formula; case; functional; remark; log10 of the rate constant of the reaction from the adsorbed state in s⁻¹ (400 °C)
amorphous SiO₂ with 4.1 OH per 100 Å² of surface; "reaction [CHO2]* + MoO2Cl2 → Cl* + [CHO2]MoO2Cl at a full inhibitor layer of HCOOH (bound by HCOOH + OH* → CHO2* + H2O; 4.1 per nm²), less one molecule per cell,, at a gas pressure of 10 Pa, in a 1.45 nm² simulation cell"; transition-state theory on rev-vdW-DF2//r2SCAN+rVV10; "not checked against measurements; one patch of a glass that a learned potential made; the slab has a lower form; with estimated vibrations"; 0.3